| compound | space group | functional | volume per atom [Å^3/atom] |
|---|---|---|---|
| HfZr2FeRh2Al3 | Amm2, orthorhombic | r²SCAN | 17 |